Computed values

Within TASK, interstitial oxygen near the interface between amorphous Al2O3 and the underlying amorphous SiO2 (2.7 Å into the amorphous Al2O3 from interface 1, bonded to 1 Al + 1 Si at charge 0, bonded to 3 Al at charge -2) (remark: one site in one model; shallow levels aren't counted; includes a wider rearrangement of the stack; the defect moves or rebonds away from this site) is found to have a stable defect charge at E_F − E_V = 0, with E_V that of a-Al2O3 of 0.00 e and a q at E_F = E_CBM of amorphous Al2O3 of -2 e.